Calculated properties

amorphous In-Zn oxide (In:Zn = 1:2), In atom (neighbours O at 2.09, 2.17, 2.17, 2.17 and 2.39 Å; H at 1.92 Å; nearest metal Zn at 2.86 Å; 1.92 Å from the defect) at interstitial H (charge -1; as H on metal; nearest metals In at 1.9 Å, In at 2.0 Å, Zn at 2.8 Å, In at 2.9 Å and Zn at 3.1 Å) by HSE06 ΔSCF on r2SCAN geometries (remark: not checked against measurements; a learned potential made the glass; usually not the lowest form at this charge; without the cell's charged background, about 0.2 eV higher per unit of positive charge) => indium 3d core-level binding energy minus its mean value in the film without defects -0.33 eV
CuAu-I ordered InGaAs2 (P-4m2), Te on As's site next to a vacancy of As, In and Ga in alternate (001) planes (the real alloy is mostly random), charge 0, atom: In with 1 Ga at 2.71 Å, 2 As at 2.80 to 2.82 Å, 1 In at 2.94 Å and 1 Te at 3.43 Å, part of the defect by HSE06 ΔSCF on r2SCAN geometries (remark: such values missed their lab check, which had only other elements; one k-point can split like atoms by about 0.3 eV) => In 3d XPS chemical shift relative to the defect-free host -0.18 eV